Computed values

[PBEsol on HSE06 geometries] zinc-blende GaAs [F-43m], Au on Ga's site, charge 0, spin 1, about C3v symmetry, nucleus: As with 3 Ga at 2.43 to 2.46 Å and 1 Au at 2.53 Å, 2.53 Å from the atom with the most spin, mean of 3 alike (remark: the ground state is unsure; sensitive to the k-mesh; the isotropic part lacks core polarization; in a test radical the isotropic part was over 25% off the all-electron value): A_iso(⁷⁵As) = 44.7 MHz, axial hyperfine interaction parameter b for ⁷⁵As (where A∥ = a + 2b) = 29.2 MHz